According to r²SCAN+rVV10, monoclinic Ag₅GeTe₆ (space group C2/m) has a wavelength (dip in reflectance) of 490 nm and a reflectance (dip in reflectance) of 36 %.

According to r²SCAN, orthorhombic Y₂ScCuAl₃Ge₂ (space group Amm2) has a wavelength (dip in reflectance) of 410 nm and a reflectance (dip in reflectance) of 49 %.

At the r²SCAN level, tetragonal Sr₂Pd₆As₅ (space group I4/mmm) shows a wavelength (dip in reflectance) of 740 nm and a reflectance (dip in reflectance) of 47 %.

At the r²SCAN level, hexagonal Zr₃ZnC₂ (space group P6₃/mmc) shows a wavelength (dip in reflectance) of 590 nm and a reflectance (dip in reflectance) of 31 %.

At the r²SCAN level, hexagonal ScZr₃ (space group P6₃/mmc) shows a wavelength (dip in reflectance) of 740 nm and a reflectance (dip in reflectance) of 57 %.

According to r²SCAN, half-Heusler MnPtSb has a wavelength (dip in reflectance) of 720 nm and a reflectance (dip in reflectance) of 20 %.

According to r²SCAN, tetragonal Ta₂NbRh₃ (space group P4/mmm) has a wavelength (dip in reflectance) of 740 nm and a reflectance (dip in reflectance) of 51 %.

At the r²SCAN level, tetragonal URh₆Pb (space group P4/mmm) shows a wavelength (dip in reflectance) of 490 nm and a reflectance (dip in reflectance) of 58 %.

According to r²SCAN, Ca2PdAuAs2 (space group P-6m2) has a wavelength (dip in reflectance) of 700 nm and a reflectance (dip in reflectance) of 33 %.

At the r²SCAN level, hexagonal Sc₃Ru₃As₂P (space group P6̄2m) shows a wavelength (dip in reflectance) of 560 nm and a reflectance (dip in reflectance) of 45 %.

At the r²SCAN level, monoclinic BaCu₂Se₃ (space group P2₁/m) shows a wavelength (dip in reflectance) of 410 nm and a reflectance (dip in reflectance) of 19 %.

According to r²SCAN, monoclinic Y₃Pd₂Ge₄ (space group C2/m) has a wavelength (dip in reflectance) of 450 nm and a reflectance (dip in reflectance) of 38 %.

According to r²SCAN, ZrAs (space group R3m) has a wavelength (dip in reflectance) of 490 nm and a reflectance (dip in reflectance) of 41 %.

According to r²SCAN, monoclinic Sc₃PTe₂ (space group C2/c) has a wavelength (dip in reflectance) of 650 nm and a reflectance (dip in reflectance) of 23 %.

At the r²SCAN level, tetragonal Rb₂AgCl₂F₂ (space group I4/mmm) shows a wavelength (dip in reflectance) of 450 nm and a reflectance (dip in reflectance) of 7 %.

At the r²SCAN level, tetragonal ScZrAl (space group I4mm) shows a wavelength (dip in reflectance) of 450 nm and a reflectance (dip in reflectance) of 46 %.

At the r²SCAN level, tetragonal Y₅IrS₄ (space group I4/mmm) shows a wavelength (dip in reflectance) of 550 nm and a reflectance (dip in reflectance) of 24 %.

According to r²SCAN, LuCu5 (space group F-43m) has a wavelength (dip in reflectance) of 740 nm and a reflectance (dip in reflectance) of 50 %.

At the r²SCAN level, Ca2Zn4InGa3 (space group P-4m2) shows a wavelength (dip in reflectance) of 730 nm and a reflectance (dip in reflectance) of 48 %.

At the r²SCAN level, cubic TaFeIrGa (space group F4̄3m) shows a wavelength (dip in reflectance) of 460 nm and a reflectance (dip in reflectance) of 45 %.

At the r²SCAN level, cubic SrLaAuGe (space group F4̄3m) shows a wavelength (dip in reflectance) of 680 nm and a reflectance (dip in reflectance) of 48 %.

At the r²SCAN level, ScZnGa (space group P63/mmc) shows a wavelength (dip in reflectance) of 440 nm and a reflectance (dip in reflectance) of 41 %.

At the r²SCAN level, orthorhombic TaRu₆Ga₅ (space group Cmmm) shows a wavelength (dip in reflectance) of 730 nm and a reflectance (dip in reflectance) of 35 %.

At the r²SCAN level, tetragonal Ca₂Au₃AlGe₄ (space group P4̄m2) shows a wavelength (dip in reflectance) of 510 nm and a reflectance (dip in reflectance) of 46 %.

At the r²SCAN level, hexagonal Zr₂Al₃C₄ (space group P6₃/mmc) shows a wavelength (dip in reflectance) of 420 nm and a reflectance (dip in reflectance) of 24 %.

According to r²SCAN, cubic ScPtCuSn (space group F4̄3m) has a wavelength (dip in reflectance) of 410 nm and a reflectance (dip in reflectance) of 35 %.

At the r²SCAN level, cubic Sc₄NiPd (space group F4̄3m) shows a wavelength (dip in reflectance) of 630 nm and a reflectance (dip in reflectance) of 53 %.

According to r²SCAN, Th2Zn17-type Sm₂Zn₁₇ has a wavelength (dip in reflectance) of 550 nm and a reflectance (dip in reflectance) of 58 %.

At the r²SCAN level, SrZn2Ga6 (space group P4/mmm) shows a wavelength (dip in reflectance) of 660 nm and a reflectance (dip in reflectance) of 74 %.

According to r²SCAN, orthorhombic RhIn₃ (space group Cmcm) has a wavelength (dip in reflectance) of 610 nm and a reflectance (dip in reflectance) of 53 %.

According to r²SCAN, monoclinic Sr₃Au₂Sn₇ (space group P2/m) has a wavelength (dip in reflectance) of 400 nm and a reflectance (dip in reflectance) of 53 %.

According to r²SCAN, hexagonal ScPd₂Al (space group P6₃/mmc) has a wavelength (dip in reflectance) of 560 nm and a reflectance (dip in reflectance) of 34 %.